First-principles data

Crystal	Space group	Method	Result
BaPd6Ge4	P-6m2, No. 187	DFT-r2SCAN	ħω_p (intraband, unscreened) 3.63 eV; minimum unscreened ħω_p over polarizations 2.95 eV; first (lowest) plasmon energy 13.08 eV; plasmonic figure of merit −ε′/ε″ at 633 nm 0.06; fraction of incident sunlight absorbed by an opaque specimen 41 %; daylight transmittance of a 10 nm film 32 %
Co7Pt	Fm-3m, No. 225	DFT-r2SCAN	absorption cross section per unit volume of a small sphere in water from 400 to 700 nm 13 μm²/μm³; absorption cross section per unit volume of a small sphere in water from 700 to 1350 nm 3.4 μm²/μm³
Ba2Cr2Ti4O13	C2/m, No. 12	r2SCAN+U	paramagnetic Curie temperature θp -38 K
K2MgSnS4	I-4, No. 82	r2SCAN+rVV10	mh (∥ ab) 1.8 m_e; hole effective mass along c 0.76 m_e